| Crystal | Space group | System | Method | Total magnetic moment per atom [μB/atom] |
|---|---|---|---|---|
| MnSe | P-3m1 | -2% biaxial strain in the (0001) plane | r2SCAN+rVV10 | 0.00 |
| hexagonal V6NiBi2 intermetallic | #189 | with the lattice vectors of Ti6NiBi2 | PBEsol | 0.06 |
| orthorhombic UIrSn2 intermetallic | #71 | - | r²SCAN | 0.68 |
| tetragonal FeIr4In3 intermetallic | #123 | with the lattice vectors of FeIr4Al3 | LDA | 0.48 |
| rhombohedral LiNi5 intermetallic | #155 | ferromagnetically ordered | WC | 0.44 |
| monoclinic MoSn2S2Se4 | #12 | - | r2SCAN+rVV10 | 0.22 |
| antiperovskite FeCo3N | - | - | HSE12 | 1.63 |
| trigonal Ag2CrO2 (silver chromium oxide) | #164 | 120° magnetic spiral | PBEsol | 0.00 |
| orthorhombic MnFeCo2Ni4 intermetallic | #25 | (001)-plane biaxial strain: -4.5% | LDA | 1.33 |
| tetragonal TiMnCo4Pb2 intermetallic | #129 | - | r²SCAN | 0.91 |
| monoclinic Fe5Pt3 intermetallic | #12 | - | PBEsol | 1.84 |
| monoclinic Ir6CoNi intermetallic | #12 | FM configuration | LDA | 0.00 |